DFT results

At the PBEsol level, Cd$_{3}$F$_{2}$Br$_{2}$Cl$_{2}$ (Fmmm) shows a volumetric mass density of 3.985 g/cc, a mean nearest-neighbor separation of 2.366 Å, a cell parameter a of 8.465 Å, a unit-cell parameter b of 10.57 Å, a c of 11.29 Å and an average distance from Br to its 3 nearest neighbors of 2.754 Å.

At the PBEsol level, Co$_{3}$NiPd$_{4}$ (R$\bar{3}$m) shows a volumetric mass density of 10.78 g/cc, a mean nearest-neighbor separation of 2.598 Å, a cell parameter a of 5.290 Å, a c of 12.61 Å, an average distance from Co to its 12 nearest neighbors of 2.622 Å and an average distance from Ni to its 12 nearest neighbors of 2.622 Å.

At the PBEsol level, ordered Al$_{0.5}$Ga$_{0.5}$N (P4/mmm) shows a volumetric mass density of 5.835 g/cc, a mean nearest-neighbor separation of 2.070 Å, an average distance from Al to its 6 nearest neighbors of 2.070 Å and an average distance from Ga to its 6 nearest neighbors of 2.070 Å.

According to PBE, ordered Mg$_{0.125}$Cd$_{0.375}$Hg$_{0.25}$Zn$_{0.25}$Te (C2) has a volumetric mass density of 5.785 g/cc, a mean nearest-neighbor separation of 2.752 Å, a cell parameter a of 9.194 Å, a unit-cell parameter b of 13.00 Å, a c of 9.197 Å and a lattice parameter β (conventional cell) of 90.00 degrees.

At the PBEsol level, Na2Ga2Si3GeO12 (P1) shows a volumetric mass density of 4.111 g/cc, a mean nearest-neighbor separation of 1.749 Å, a cell parameter a of 5.335 Å, a unit-cell parameter b of 6.510 Å, a c of 6.553 Å and an average distance from Si to its 4 nearest neighbors of 1.641 Å.

At the PBEsol level, TlGaTeSe (Ima2) shows a volumetric mass density of 7.252 g/cc, a mean nearest-neighbor separation of 2.704 Å, a cell parameter a of 6.553 Å, a unit-cell parameter b of 8.214 Å, a c of 8.179 Å and an average distance from Te to its 2 nearest neighbors of 2.646 Å.

At the PBE+D3(BJ) level, TaNbW2Se7Te (Cm) shows a volumetric mass density of 8.698 g/cc, a mean nearest-neighbor separation of 2.565 Å, a cell parameter a of 26.14 Å, a unit-cell parameter b of 3.383 Å, a c of 5.857 Å and a lattice parameter β (conventional cell) of 102.9 degrees.

According to r²SCAN, Y$_{2}$Lu$_{2}$S$_{5}$O (C2) has a volumetric mass density of 5.220 g/cc, a mean nearest-neighbor separation of 2.476 Å, a cell parameter a of 11.65 Å, a unit-cell parameter b of 6.531 Å, a c of 6.847 Å and a lattice parameter β (conventional cell) of 120.7 degrees.

According to PBEsol, Zr2Si3Ge5 (I-4m2) has a volumetric mass density of 4.379 g/cc, a mean nearest-neighbor separation of 2.451 Å, a cell parameter a of 3.938 Å, a c of 30.81 Å and an average distance from Zr to its 4 nearest neighbors of 2.652 Å.

At the PBE+D3(BJ) level, In$_{6}$Ga$_{6}$Te$_{2}$SSe$_{9}$ (P31m) shows a volumetric mass density of 5.234 g/cc, a mean nearest-neighbor separation of 2.571 Å, a cell parameter a of 6.791 Å, a c of 16.73 Å, an average distance from S to its 3 nearest neighbors of 2.506 Å and an average distance from Te to its 3 nearest neighbors of 2.798 Å.

At the PBE level, ordered TaAs$_{1.5}$P$_{0.5}$ (C2/m) shows a volumetric mass density of 9.595 g/cc, a mean nearest-neighbor separation of 2.585 Å, a cell parameter a of 9.301 Å, a unit-cell parameter b of 3.380 Å, a c of 13.71 Å and a lattice parameter β (conventional cell) of 97.23 degrees.

According to PBE, ordered Al$_{0.5}$InGa$_{0.5}$O$_{3}$ (R3) has a volumetric mass density of 6.353 g/cc, a mean nearest-neighbor separation of 1.976 Å, a cell parameter a of 5.265 Å, a c of 13.80 Å, an average distance from In to its 6 nearest neighbors of 2.209 Å and an average distance from Ga to its 6 nearest neighbors of 2.053 Å.

At the r²SCAN level, In$_{5}$AlN$_{6}$ (P31m) shows a volumetric mass density of 6.488 g/cc, a mean nearest-neighbor separation of 2.044 Å, a cell parameter a of 6.013 Å, a c of 5.601 Å and an average distance from In to its 4 nearest neighbors of 2.165 Å.

According to r²SCAN+D3(BJ), MoWS6 (P4cc) has a volumetric mass density of 4.131 g/cc, a mean nearest-neighbor separation of 2.165 Å, a cell parameter a of 5.784 Å, a c of 11.35 Å, an average distance from W to its 5 nearest neighbors of 2.287 Å and an average distance from Mo to its 5 nearest neighbors of 2.292 Å.

At the PBEsol level, ordered Sb$_{2}$Se$_{1.5}$Te$_{1.5}$ (Cm) shows a volumetric mass density of 6.456 g/cc, a mean nearest-neighbor separation of 2.801 Å, a cell parameter a of 18.35 Å, a unit-cell parameter b of 4.169 Å, a c of 7.526 Å and a lattice parameter β (conventional cell) of 98.51 degrees.

According to PBE+D3(BJ), ordered W$_{0.75}$Mo$_{0.25}$Te$_{1.75}$Se$_{0.25}$ (Pm) has a volumetric mass density of 9.329 g/cc, a mean nearest-neighbor separation of 2.716 Å, a cell parameter a of 6.215 Å, a unit-cell parameter b of 3.459 Å, an average distance from Te to its 3 nearest neighbors of 2.749 Å and an average distance from Se to its 3 nearest neighbors of 2.646 Å.